First-principles data

With rev-vdW-DF2, we obtain for cyclo-CH2CH2CH2CHCH/Al3Sc(111) (Al/Sc termination) a shortest C–Al bond length between adsorbate and surface of 2.12 Å, a shortest C–Sc bond length between adsorbate and surface of 2.37 Å, a shortest H–Sc bond length between adsorbate and surface of 2.29 Å and a length of the longest C-C bond within the adsorbed species of 1.57 Å.